DFT results

Formula, System, Functional, Remark, Surface stress along the cell's 5.08 Å edge (positive if tensile) [N/m], Surface stress perpendicular to the cell's 5.08 Å edge (positive if tensile) [N/m], Magnitude of the shear surface stress along the cell's 5.08 Å edge [N/m]
free-standing (001) slab of tetragonal (P42/nmc) ZrO2 with 5 cation layers, "indexed on a 3.6 × 3.6 × 5.2 Å cell, bare", r2SCAN+rVV10, not checked against measurements, 1.94, 1.95, 0.02